DFT results

At the ωB97X-D3(BJ) level, the product complex of the gas-phase protolysis MnCp2 + HI → MnCpI + CpH (sextet) shows a total Hirshfeld charge on the first reactant's atoms of 0.26 e and a net spin population on the first reactant's atoms of 4.87.
At the ωB97X-V level, the reactant complex of the gas-phase ligand exchange NiH(tmeda)Cl + BH3 → NiH2(tmeda) + BH2Cl (triplet; tmeda: tetramethylethylenediamine) shows a total Hirshfeld charge on the first reactant's atoms of 0.29 e and a net spin population on the first reactant's atoms of 1.85.